HSE06 predicts that chalcopyrite AgGaS2 (I-42d) has a calculated Eg (direct) of 2.25 eV and a calculated electronic band gap Eg with SOC included of 2.24 eV. Measurements on AgGaS2 (I-42d) find a band gap of 2.7 eV and a band gap of 2.64 eV (chalcopyrite, 298 K, direct). r²SCAN+rVV10 gives triclinic Ag2HgAuCl6 (P1, no. 1) a calculated Eg (direct) of 0.70 eV and a calculated electronic band gap Eg with SOC included of 0.61 eV. HSE06 predicts that monoclinic Li4RuIrO6 (C2, no. 5) has a calculated Eg (direct) of 1.14 eV. HSE06 predicts that trigonal NaSrBiCl6 (P-31c, no. 163) has a calculated Eg (direct) of 5.13 eV, a calculated electronic band gap Eg with SOC included of 4.00 eV and a calculated minimum direct band gap with spin-orbit coupling of 4.00 eV.